First-principles data

When MgZnZr2O6 in Cm is calculated with GGA-PBEsol (remark: doubtful), the m$_{h}$* (harmonic average over directions) is 4.537 m0. We ran GGA-PBE on NbO2 in C2/m and found that its density of states within about 0.4 eV of the Fermi energy is 0.313 states/eV per atom. We ran r2SCAN+SOC on ordered Mg$_{0.25}$Zn$_{0.75}$Se$_{0.25}$Te$_{0.75}$ in P3m1, no. 156 (pressure: 3 GPa) and found that its effective mass of electrons is 0.15 m0. When InGaO$_{3}$ in C2/m, no. 12 (pressure: 4 GPa) is calculated with GGA-PBEsol, the effective mass of electrons is 0.19 m0. We ran PET-OMAD-S (machine-learned potential) on Ti2Pt2SiGe in P-4m2 and found that its V/N is 16.9 Å³ per atom. When ordered In$_{0.5}$Al$_{1.5}$O$_{3}$ in Cm, no. 8 is calculated with PBE0@PBE, the calculated E$_{g}$ is 4.97 eV. We ran rigid-ion Morse (force field) on α-LiAlO2 in R-3m (+1% biaxial strain in the (0001) plane, other dimensions held) and found that its frequency of the lowest Γ-point optical mode (negative values denote imaginary frequencies) is 279.2 1/cm. When SnO$_{2}$ in R32, no. 155 is calculated with PBEsol+D3(BJ), the heat of formation is -1.31 eV atom⁻¹. As measured, SnO2 (rutile, P42/mnm) has a formation enthalpy of -138.8 kcal/mol. We ran GGA-PBE on A-type Pr$_{2}$O$_{3}$ in P$\bar{3}$m1, no. 164 (under uniaxial strain of -4.5% in the [1$\bar{1}$00] direction) and found that its net magnetization is 0.80 μB per atom. We ran WC on cubic InP in F$\bar{4}$3m, no. 216 and found that its calculated min. direct gap is 0.312 eV. Experiment gives it a band gap of 1.35 eV (sphalerite, at Γ). When a two-dimensional (2D) nanosheet of ZrSnTe$_{4}$ (both in-plane lattice constants changed by +3.2%) is calculated with GGA-PBE, the electron work function is 5.39 eV. When SiSn in P63mc (-1% uniaxial strain along [1-100]) is calculated with GGA-PBE, the frequency of the lowest Γ-point optical mode (negative values denote imaginary frequencies) is 48.55 1/cm. We ran GGA-PBE on InNiO$_{3}$ in P6$_{3}$/mmc, no. 194 and found that its heat of formation is -1.13 eV atom⁻¹. We ran GGA-PBE on Ba$_{2}$TiNbO$_{6}$ in Fm$\bar{3}$m, no. 225 and found that its theoretical density is 6.266 g cm⁻³, its mean nearest-neighbour (NN) spacing is 2.207 Å, its a is 8.154 Å and its ⟨d$_{NN}$⟩ (Ti site, 6-fold coordination) is 2.039 Å. We ran PBE+D3(BJ) on VMoS$_{2}$Se$_{2}$ in P$\bar{6}$m2, no. 187 (+2.4% equibiaxial strain in (0001), other strain components zero) and found that its net magnetization is 0.15 μB per atom. We ran GGA-PBEsol on ordered ZnS$_{0.5}$Se$_{0.5}$ in R3m, no. 160 and found that its effective mass of electrons is 0.13 m0.